[r2SCAN+rVV10] SrF2(111) slab, ligand transfer F* + AlCl(CH3)2 → CH3* + AlFCl(CH3), which hands CH3 to a top Sr atom (originally bonded to 7 F), surface area of 1.29 nm² per cell: carbon-strontium distance in the transition-state geometry, for the bond that forms = 3.75 Å, aluminum-fluorine distance in the transition-state geometry, for the bond that forms = 1.71 Å, Al-C separation at the saddle point (bond broken in the reaction) = 2.75 Å, F–Sr separation at the saddle point (shortest of 3 bonds broken in the reaction) = 4.55 Å, F–Sr separation at the saddle point (longest of 3 bonds broken in the reaction) = 7.18 Å, lower-bound estimate of the imaginary harmonic frequency at the transition state = 135 cm^-1